DFT results

We ran r²SCAN with independent particles and HSE06's gap, where absorption reaches 1 per μm on monoclinic BO₃Sb [P2₁] (gap: HSE06, wavelength: 589, thickness: 500) (remark: by direct transitions alone, 0.06 eV above the indirect gap) and found that its E(α = 1 μm⁻¹) is 4.98 eV. When orthorhombic BaPdS₂ [Cmcm] is calculated with r²SCAN+rVV10 with independent particles and r²SCAN+rVV10's gap, where absorption reaches 1 per μm, the E(α = 1 μm⁻¹) is 1.08 eV. When Sn3GeTeS3 [Pmn21] is calculated with an independent-particle absorption spectrum (r²SCAN, shifted to HSE06's gap) (remark: by direct transitions alone, 0.33 eV above the indirect gap), the E(α = 1 μm⁻¹) is 1.39 eV. When NaPbSeBr [P4/nmm] (gap: HSE06, wavelength: 589, thickness: 500) is calculated with r²SCAN with independent particles and HSE06's gap, where absorption reaches 1 per μm, the E(α = 1 μm⁻¹) is 1.56 eV. We ran r²SCAN with independent particles and r²SCAN's gap, where absorption reaches 1 per μm on tetragonal N₂TeZn₄ [I-4] (remark: by direct transitions alone, 0.29 eV above the indirect gap) and found that its E(α = 1 μm⁻¹) is 1.56 eV. We ran an independent-particle absorption spectrum (r²SCAN, shifted to HSE06's gap) on BaSbClF6 [R3m] (remark: by direct transitions alone, 0.22 eV above the indirect gap) and found that its E(α = 1 μm⁻¹) is 4.48 eV. When tetragonal ordered Sr₀.₅Ca₀.₅Al₂Se₄ [P422] is calculated with r²SCAN with independent particles and G0W0's gap, where absorption reaches 1 per μm, the E(α = 1 μm⁻¹) is 4.91 eV. We ran r²SCAN+rVV10 with independent particles and HSE06's gap, where absorption reaches 1 per μm on monoclinic Br₂ClK [P2/m] (gap: HSE06, wavelength: 589, thickness: 500) (remark: by direct transitions alone, 0.40 eV above the indirect gap) and found that its E(α = 1 μm⁻¹) is 3.14 eV. When 3R-zinc indium sulfide is calculated with r²SCAN+rVV10 with independent particles and r²SCAN+rVV10's gap, where absorption reaches 1 per μm, the E(α = 1 μm⁻¹) is 1.22 eV. We ran r²SCAN with independent particles and HSE06's gap, where absorption reaches 1 per μm on cubic AsB₃Se₆ [Pa-3] (gap: HSE06, wavelength: 589, thickness: 500) and found that its E(α = 1 μm⁻¹) is 3.40 eV. We ran r²SCAN+rVV10 with independent particles and HSE06's gap, where absorption reaches 1 per μm on tetragonal BaK₂SnTe₄ [I-42m] (remark: 0.71 eV above the gap) and found that its E(α = 1 μm⁻¹) is 2.27 eV. We ran r²SCAN+rVV10 with independent particles and HSE06's gap, where absorption reaches 1 per μm on orthorhombic AgTeTl [Pnma] (gap: HSE06, wavelength: 589, thickness: 500) (remark: by direct transitions alone, 0.23 eV above the indirect gap) and found that its E(α = 1 μm⁻¹) is 1.31 eV. When orthorhombic F₅O₂RbTi₂ [Pmm2] is calculated with r²SCAN with independent particles and HSE06's gap, where absorption reaches 1 per μm (remark: 0.49 eV above the gap), the E(α = 1 μm⁻¹) is 5.70 eV. We ran r²SCAN with independent particles and HSE06's gap, where absorption reaches 1 per μm on rhombohedral CsN₂O₆Tl [R3m] (gap: HSE06, wavelength: 589, thickness: 500) (remark: by direct transitions alone, 0.55 eV above the indirect gap) and found that its E(α = 1 μm⁻¹) is 5.45 eV. When rhombohedral AsGaHgS [R3m] is calculated with an independent-particle absorption spectrum (r²SCAN, shifted to HSE06's gap), the E(α = 1 μm⁻¹) is 0.87 eV, the ε_∞ (IPA) is 9.59, the polarization-dependent absorption edge shift is 0.49 eV and the calculated absorption onset offset E_onset − E_g is 0.05 eV. When double perovskite LiO₆ReSr₂ [I4/m] is calculated with r²SCAN with independent particles and HSE06's gap, where absorption reaches 1 per μm, the E(α = 1 μm⁻¹) is 3.64 eV. We ran r²SCAN+rVV10 with independent particles and r²SCAN+rVV10's gap, where absorption reaches 1 per μm on orthorhombic InLiNa₂P₂ [Ibam] (remark: by direct transitions alone, 0.39 eV above the indirect gap) and found that its E(α = 1 μm⁻¹) is 1.74 eV. When monoclinic Al₆Ge₄Mg₆S₁₉ [Pm] (gap: HSE06, wavelength: 589, thickness: 500) is calculated with r²SCAN+rVV10 with independent particles and HSE06's gap, where absorption reaches 1 per μm (remark: by direct transitions alone, 0.24 eV above the indirect gap), the E(α = 1 μm⁻¹) is 2.83 eV. When rhombohedral Br₂La₂Sn [R-3m] is calculated with r²SCAN with independent particles and rev-vdW-DF2's gap, where absorption reaches 1 per μm (remark: by direct transitions alone, 0.19 eV above the indirect gap), the E(α = 1 μm⁻¹) is 0.39 eV. We ran r²SCAN with independent particles and HSE06's gap, where absorption reaches 1 per μm on K4CaZnTe4 [I222] (remark: by direct transitions alone, 0.15 eV above the indirect gap) and found that its E(α = 1 μm⁻¹) is 3.10 eV. When cubic ordered Mg₀.₅Cd₀.₅O [Fd-3m] (gap: HSE06, wavelength: 589, thickness: 500) is calculated with r²SCAN with independent particles and HSE06's gap, where absorption reaches 1 per μm, the E(α = 1 μm⁻¹) is 3.52 eV. When delafossite CuInO2 [R-3m] is calculated with r²SCAN with independent particles and HSE06's gap, where absorption reaches 1 per μm (remark: by direct transitions alone, 1.39 eV above the indirect gap), the E(α = 1 μm⁻¹) is 3.08 eV. We ran r²SCAN+rVV10 with independent particles and HSE06's gap, where absorption reaches 1 per μm on monoclinic ordered CsSnBr₀.₅Cl₂.₅ [P2₁/c] (gap: HSE06, wavelength: 589, thickness: 500) and found that its E(α = 1 μm⁻¹) is 3.26 eV. When monoclinic tin monosulfide [P2₁/m] (gap: HSE06, wavelength: 589, thickness: 500) is calculated with r²SCAN with independent particles and HSE06's gap, where absorption reaches 1 per μm (remark: by direct transitions alone, 0.58 eV above the indirect gap), the E(α = 1 μm⁻¹) is 1.21 eV.